SI + I⁻ channel of DEA to gaseous SI2 by r²SCAN-D4//ωB97X-D3(BJ) (remark: not checked against measurements) → thermochemical threshold E_th(0 K) -1.46 eV
gas-phase dissociative electron attachment e⁻ + BH2(OiPr) → BH(OiPr) + H⁻ by r²SCAN-D4//ωB97X-D3(BJ) (remark: not checked against measurements) → thermochemical threshold E_th(0 K) 3.53 eV
the gas-phase dissociative electron attachment e⁻ + SnH3(OMe) → SnH2(OMe)⁻ + H by B2GP-PLYP-D3(BJ)//ωB97X-D3(BJ) (remark: not checked against measurements) → thermochemical threshold E_th(0 K) 0.90 eV
the gas-phase ion-pair formation e⁻ + SiCl3(NEtMe) → SiCl2(NEtMe)⁺ + Cl⁻ + e⁻ by PBE0-D3(BJ)//ωB97X-D3(BJ) (remark: not checked against measurements) → thermochemical threshold E_th(0 K) 7.75 eV
dissociative electron ionisation of isolated In(NCO)3 (products: In(NCO)2, NCO⁺, 2 e⁻) by r²SCAN-D4//ωB97X-D3(BJ) (remark: not checked against measurements) → thermochemical threshold E_th(0 K) 15.03 eV
gas-phase dissociative electron attachment e⁻ + GeMe3(vinyl) → GeMe3 + C2H3⁻ by ωB97M-V//ωB97X-D3(BJ) (remark: not checked against measurements) → thermochemical threshold E_th(0 K) 3.08 eV
dissociative electron ionisation of isolated SnH(NH2)3 (products: SnH(NH2)2, NH2⁺, 2 e⁻) by PBE0-D3(BJ)//ωB97X-D3(BJ) (remark: not checked against measurements) → thermochemical threshold E_th(0 K) 14.09 eV
electron-induced dipolar dissociation of gaseous BH(NH2)2 into H⁻ and B(NH2)2⁺ by CCSD(T)//ωB97X-D3(BJ) (remark: not checked against measurements) → thermochemical threshold E_th(0 K) 9.67 eV
gas-phase dissociative ionization e⁻ + tBuNHNH2 → NHtBu⁺ (rearranged) + NH2 + 2 e⁻, parent molecule: tert-butylhydrazine by PBE0-D3(BJ)//ωB97X-D3(BJ) → thermochemical threshold E_th(0 K) 7.57 eV
gas-phase dissociative ionization e⁻ + BHEt2 → BEt2 + H⁺ + 2 e⁻ by ωB97M-V//ωB97X-D3(BJ) (remark: not checked against measurements) → thermochemical threshold E_th(0 K) 17.90 eV
gas-phase ion-pair formation e⁻ + Fe(OH)(Me-amd) → Fe(OH)⁺ + Me-amd⁻ + e⁻, Me-amd: N,N'-dimethylacetamidinato by B2GP-PLYP-D3(BJ)//ωB97X-D3(BJ) (remark: not checked against measurements) → thermochemical threshold E_th(0 K) 10.03 eV
NbF3Cl + F⁻ channel of DEA to gaseous NbF4Cl by B2GP-PLYP-D3(BJ)//ωB97X-D3(BJ) (remark: not checked against measurements) → thermochemical threshold E_th(0 K) 1.78 eV
gas-phase dissociative electron attachment e⁻ + AlMe2(OSiMe3) → AlMe2 + OSiMe3⁻ by ωB97M-V//ωB97X-D3(BJ) (remark: not checked against measurements) → thermochemical threshold E_th(0 K) 3.04 eV
gas-phase ion-pair formation e⁻ + ScCl2(OEt) → ScCl2⁻ + OEt⁺ (rearranged) + e⁻ by B2GP-PLYP-D3(BJ)//ωB97X-D3(BJ) (remark: not checked against measurements) → thermochemical threshold E_th(0 K) 9.97 eV
gas-phase electron-impact dissociative ionization YF + e⁻ → F⁺ + Y + 2e⁻ by r²SCAN-D4//ωB97X-D3(BJ) (remark: not checked against measurements; an atom's spin-orbit lowering may be too small) → thermochemical threshold E_th(0 K) 24.15 eV
the gas-phase dissociative ionization e⁻ + PFCl → PCl⁺ + F + 2 e⁻ by PBE0-D3(BJ)//ωB97X-D3(BJ) (remark: not checked against measurements) → thermochemical threshold E_th(0 K) 14.02 eV